Computed values

Calculations on a ScCu/6H-SiC(0001̄) Schottky contact with r2SCAN yield an interface energy of 1.03 J/m².
With r2SCAN, we obtain for ErH2 on Si(001) an interface energy of 0.41 J/m².
Calculations on a Be/AlGaAs₂(110) Schottky contact with r2SCAN yield an interface energy of 1.73 J/m².
Calculations on an IrSi/Si(110) Schottky contact, with W segregated at the interface with r2SCAN yield an interface energy of 1.15 J/m².
With r2SCAN, we obtain for an Ir/InAlAs₂(001) Schottky contact an interface energy of 0.72 J/m².
With r2SCAN, we obtain for a CuS₂/InAs(110) Schottky contact an interface energy of 0.01 J/m².
Calculations on a ScGa₂/AlN(0001) Schottky contact with r2SCAN yield an interface energy of 1.58 J/m².
Calculations on a Re/diamond(110) Schottky contact with r2SCAN yield an interface energy of 4.17 J/m².